{"compound": "clean Si(111)-2×2 with adatoms", "system": "band of the wag of SiH2 bonded to Cl and Si (one mode per cell) at the reacting site after the step SiH2Cl2(g) → SiH2Cl* + Cl* (at an adatom and the nearest rest atom (bare Si and bare Si)), 1.5 nm² cell", "method": "r2SCAN+rVV10", "remark": "the product may have lower forms", "harmonic wavenumber [cm-1]": 797, "harmonic wavenumber with D in place of H [cm-1]": 600}
{"compound": "hydroxylated α-cristobalite SiO2(101) (single silanols, 4.9 OH/nm²)", "system": "band of the torsion of OH bonded to Si (mixed with the symmetric N-C stretch of CH3 bonded to N; the 2nd highest in wavenumber of 3 such; one mode per cell) at the reacting site after the step O-H* + SiMe2(NMe2)2 → O-SiMe(NMe2)2* + CH4, 1.6 nm² cell", "method": "r2SCAN+rVV10", "remark": "such values missed their lab check in r2SCAN+rVV10; the product may have lower forms", "harmonic wavenumber [cm-1]": 950}